DFT results

Compound, Symmetry, System, Method, Result, measured
half-Heusler AlLiSi, -, +2% biaxial strain in the (110) plane, DFT-PBEsol, theoretical band gap 0.0 eV, -
ε-H2Zr, #139, -, DFT (LDA), mean density of states in a window of roughly ±0.2 eV centred on EF 0.198 states/eV per atom; average Fermi velocity 4.428 10⁵ m/s; directionally averaged bare plasma frequency 3.749 eV; Drude plasma frequency for light polarized in the basal plane 3.681 eV; Drude plasma energy ħω_p along the c axis 3.882 eV; ρ × λ (directional average) 19.12 10⁻¹⁶ Ω m², -
Al2OsRu, #123, -, DFT-PBEsol, mean density of states in a window of roughly ±0.4 eV centred on EF 0.706 states/eV per atom; G_VRH 120.9 GPa; VRH Young's modulus 310.2 GPa; highest Γ-point phonon frequency of the simulation cell 373.6 cm^-1; excess enthalpy over a mechanical mixture of Pm-3m OsAl and Pm-3m RuAl 2.280 meV/atom; ν_VRH 0.283, -
D022 Al3Nb, #139, -, DFT-r2SCAN, atomic volume 16 Å³/atom, -
2H-CSi, #186, +3% biaxial strain in the (10-10) plane, DFT-PBEsol, c lattice constant 5.198 Å; theoretical density 3.064 g/cc; avg. NN distance rNN 1.894 Å; minimum distance from Si to its nearest neighbors 1.894 Å; longest Si bond length in the first coordination shell 1.946 Å; strain component in the direction normal to (10-10) -0.906 %, "unstrained CSi (2H wurtzite, P63mc): density 3.2 g/cm³ (single crystal, X-ray density, X-ray diffraction); unstrained CSi (α, hexagonal, P63mc): a = 3.082, c = 5.039 Å"
2H-SZn, -, -, DFT-PBEsol, E − EZB 2.80 meV/atom, -
Cs2AgBiCl6 double perovskite, Fm-3m, at 2 GPa, DFT (LDA), CBM effective mass 0.36 m0, -
InAl2PAs2, P3m1, on the lattice of GaAl2PAs2, HSE06@PBE, theoretical minimum vertical band gap 2.078 eV, -
orthorhombic S2Si, #72, -2.4% biaxial strain in the (100) plane, PBEsol on HSE06 bands with spin–orbit coupling, direction-averaged μe at 300 K 86.78 cm²/Vs; average electron mobility in the strained plane at 300 K 79.11 cm²/Vs; mobility of electrons along the normal to the strained plane at T = 300 K 102.1 cm²/Vs; isotropically averaged hole mobility (T = 300 K) 30.27 cm²/Vs; average hole mobility in the strained plane at 300 K 26.42 cm²/Vs; hole mobility μ⊥ at 300 K (perpendicular to the strain plane) 37.97 cm²/Vs, -
AlBN2, P-4m2, -1% biaxial strain in the (110) plane, DFT-PBEsol, hole effective mass (harmonic mean over directions) 0.701 m0; G_VRH 180.1 GPa; VRH Young's modulus 444.6 GPa; strain energy 2.385 meV/atom; average of the two in-plane principal stresses (tension taken as positive) -4.723 GPa, -
antifluorite Na2Se, -, -, DFT (LDA), incompressibility 29 GPa, -
ordered Zn0.75Cd0.25S, #215, -, DFT-PBEsol, theoretical density 4.431 g/cc; avg. NN distance rNN 2.351 Å; a-axis length 5.470 Å; average distance from Zn to its 4 nearest neighbors 2.332 Å; average distance from Cd to its 4 nearest neighbors 2.488 Å, -
NaInO2, R-3m, +1% uniaxial strain along [0001], PET-OMat-S (machine-learned potential), strain energy 0.498 meV/atom; uniaxial stress (tension positive) 1.230 GPa, -
wurtzite AlN, P63mc, -, PBE0, theoretical band gap 6.3 eV, "band gap 6.2 eV (2H, direct)"
LaMg3, #225, -, DFT-PBE, formation energy per atom -0.1 eV per atom, "formation enthalpy -12.9 kcal/mol, or -0.14 eV/atom (298 K)"
AgAlCu, #156, -, PET-OMat-S (machine-learned potential), atomic volume 15 Å³/atom, -